First-principles data

Task: estimate the r2SCAN+rVV10 result for Rb3Sr2NbO6 (C2/m).
Answer: theoretical VBM–CBM gap 3.76 eV

Q: What does r2SCAN+rVV10 give for Sc2Te3 (C2/m) (remark: without spin-orbit coupling)?
A: The theoretical VBM–CBM gap is 0.07 eV.